First-principles data

With DFT-r2SCAN, we obtain for BeSe [F-43m] (stretched along [111], otherwise unconstrained) a d(Be–Se) of the most stretched bond at tensile strain ε = 0% of 2.238 angstrom, a d(Be–Se) of the most stretched bond at tensile strain ε = 1% of 2.253 angstrom, a d(Be–Se) of the most stretched bond at tensile strain ε = 2.5% of 2.279 angstrom, a d(Be–Se) of the most stretched bond at tensile strain ε = 5% of 2.327 angstrom, a d(Be–Se) of the most stretched bond at tensile strain ε = 7.5% of 2.384 angstrom and a d(Be–Se) of the most stretched bond at tensile strain ε = 10% of 2.456 angstrom.